Calculated properties

With r2SCAN+rVV10, we obtain for Mo1 Nb1 S8 W2 [P3m1] a volume of 18.4 Å³ per atom.
Calculations on Bi1 La5 Se4 [I4/m] with PET-OMat-S (machine-learned potential) yield a shear modulus (Hill average) of 26.44 GPa, a Young's modulus (Hill average) of 69.23 GPa, an elastic constant C11 of 130.5 GPa, an elastic constant C12 of 36.26 GPa, an elastic constant C13 of 15.96 GPa and an elastic constant C33 of 146.9 GPa.
With v2-sregTM, we obtain for Ti3Nb2Ru3 [Cmmm] (+3% shear strain between [010] and [100]) a density of states within about 0.2 eV of the Fermi level of 0.733 states/eV per atom.
With DFT-HSE06, we obtain for Ba1 Na1 Sb1 Zn1 [F4̄3m] (on the lattice of NaBaHgSb) a bulk modulus of 22 GPa.
With DFT-HSE06, we obtain for Cr2 O1 [Pbcn] a density of states within about 0.4 eV of the Fermi level of 0.343 states/eV per atom.
Calculations on Hf3 O5 [C2/c] with DFT-PBEsol (remark: doubtful: the average over energy may be far from the value at the Fermi level itself, and can even change the other way) yield a density of states within about 0.4 eV of the Fermi level of 0.342 states/eV per atom.
With DFT-r2SCAN, we obtain for C₆H₈O₄ [P1] (at 4 GPa) (remark: doubtful: the cell's symmetry or starting geometry may have kept it from a lower structure) a calculated smallest direct gap of 3.584 eV.
With optB88-vdW, we obtain for TlGaF6 [R-3] (+3% biaxial strain in the (0001) plane, other dimensions held) a mean electron effective mass of 0.59 electron masses.